quadruple perovskite Fe$_4$Cu$_3$CaO$_{12}$ (Im$\bar{3}$, #204), element: Cu / PBEsol, harmonic / PBEsol rms displacement of Cu along one axis at 298 K: 0.060 Å